Q: What does GAM give for Ca$_3$Ag$_2$Ge$_4$ in No. 12 (remark: doubtful: the result may owe much to the strain of another method's geometry)?
A: The density of states within about 0.4 eV of the Fermi level is 0.394 states/eV per atom.

Task: estimate the DFT-LDA result for U$_2$MoWB$_8$ in No. 38 (remark: doubtful).
Answer: magnetic moment 0.00 μB per atom

Task: estimate the HSE06 hybrid DFT result for zinc substituting for manganese in AlMnLa3S7 in P63 (site fraction 1/4) (remark: not the ground state).
Answer: calculated widest gap near the Fermi level 2.839 eV, calculated gap between filled and empty levels 2.839 eV, net spin moment of the cell 15 μB and largest spin moment on one atom 4.499 μB

Q: What does MS-B86bl give for a (100)-oriented surface of neptunium (Np) in No. 129 (t$_{film}$ = 11.4 Å)?
A: The work function is 3.39 eV.

In the lab, WO3 (P21/c) shows a band gap of 2.8 eV (n-type).
Q: What does evGW0@r2SCAN give for the point defect Si$_{W}$ (site 2 of 2) in monoclinic tungsten trioxide in No. 14 (on 1 of 8 sublattice sites) (remark: doubtful: the k-mesh, or the interpolation on it, may be too coarse)?
A: The calculated widest gap near the Fermi level is 1.584 eV and the calculated gap between filled and empty levels is 1.584 eV.

Task: estimate the r2SCAN+D3(BJ) result for a (001)-oriented surface of orthorhombic perovskite yttrium indium oxide (t$_{film}$ = 5.5 Å).
Answer: electron affinity 3.66 eV

Task: estimate the HSE06 hybrid DFT result for the neutral point defect Al$_{Sn}$ in AlSnS$_2$ in No. 166 (supercell size: 28 atoms).
Answer: density of states within about 0.4 eV of the Fermi level 0.127 states/eV per atom

Q: What does HSE03 give for a (110)-oriented surface of YHf$_4$Ru$_5$ in No. 123 (t$_{film}$ = 6.9 Å)?
A: The calculated band gap is 0.00 eV.

Q: What does HSE06 hybrid DFT give for a neutral Ag vacancy in PtAu4Ag in Cmmm (36-atom cell)?
A: The density of states within about 0.4 eV of the Fermi level is 0.245 states/eV per atom.

Task: estimate the DFT-LDA result for Sr$_3$Pd$_3$Ga$_2$Sn in No. 38.
Answer: calculated band gap 0.00 eV

Q: What does r2SCAN+D3(BJ)-ATM give for the point defect Na$_{Mg}$ in cubic magnesium peroxide (on 1 of 16 sublattice sites)?
A: The substitution energy is 4.42 eV.

Q: What does rVV10 give for a two-dimensional (2D) nanosheet of GeAsSe in No. 12 (5 layers thick)?
A: The cleavage energy is 0.47 J/m².